DFT results

one-shot HSE06 on r2SCAN+rVV10 orbitals and geometries predicts that a freestanding (001)-oriented HfO₂ thin film 4 cation layers thick, cut from the ferroelectric orthorhombic Pca2_1 phase (without surface passivation, polar axis along [001], surfaces designated by the film's polarization as cut) (remark: not checked against measurements; the film left that phase as it relaxed, and what it became depends on the search; the k-mesh can miss a band edge) has a surface ionization energy at the positive end of the polarization of 8.00 eV, an ionisation potential at the negatively polarised face of 8.00 eV, an E_vac − E_CBM at the positive polar face of 2.25 eV, an electron affinity χ of the negatively poled surface of 2.25 eV and a calculated energy gap (counting any surface states) of 5.8 eV.
r2SCAN+rVV10 gives a t-ZrO₂ (101) slab in vacuum (P42/nmc, 2 cation layers) (pristine surface, indexed using lattice parameters 3.6, 3.6 and 5.2 Å) (remark: the same calculation in HSE06 missed its lab check; the k-mesh can miss a band edge) an ionisation energy from the bulk band edge (mean of both faces) of 7.61 eV.
one-shot HSE06 on r2SCAN+rVV10 orbitals and geometries gives a t-Hf₀.₅Zr₀.₅O₂ (001) slab in vacuum (P42/nmc, 6 cation layers) (indexed on a 3.6 × 3.6 × 5.2 Å cell, Hf and Zr in alternate planes, at +3% biaxial strain, bare, held to its symmetry) (remark: not checked against measurements; keeps its phase only while its symmetry is held; the k-mesh can miss a band edge) an ionisation potential averaged over the two faces of 7.97 eV, an E_vac − E_CBM averaged over both faces of 2.88 eV and a calculated energy gap (counting any surface states) of 5.1 eV.